α-cristobalite SiO2(101) with 4.9 F per nm², ligand transfer F* + B(CH3)3 → CH3* + BF(CH3)2, which hands CH3 to a top Si atom (originally bonded to 3 O and 1 F), 1.63 nm² cell
functional: r2SCAN+rVV10
remark: this method missed its lab check on barriers
intrinsic activation energy (relative to the adsorbed reactant): 1.82 eV
TS energy relative to separated reactants: 1.50 eV
transition-state energy relative to the adsorbed products: 2.08 eV
max_(i<j) (Ej − Ei) along the reaction path, including desorption: 1.82 eV

β-Si3N4(0001) with 6.0 NH2 and 6.0 NH per nm², reaction N-H* + GeF4 → N-GeF3* + HF (first ligand exchange), 1.50 nm² cell
functional: HSE06-D3(BJ)//r2SCAN+rVV10 with a CCSD(T) cluster correction
remark: r2SCAN+rVV10 missed its lab check on barriers
Ea (from the adsorbed state): 1.04 eV
ETS relative to the separated reactants: -0.28 eV
reverse energy barrier from the product state before desorption: 0.33 eV
effective activation barrier E_eff (maximum height of any state above any preceding state, desorption included): 1.04 eV